DFT results

Crystal; Space group; System; Functional; Remark; Real part of the refractive index; Optical anisotropy Δn
chalcopyrite-type zinc tin phosphide; -; -; HSE06; of the electrons alone, at long wavelengths; 3.10; 0.0149
gadolinium cuprate; I4/mmm, #139; structure from r2SCAN relaxation; r2SCAN with independent particles and r2SCAN's gap; at long wavelengths; 2.72; 0.849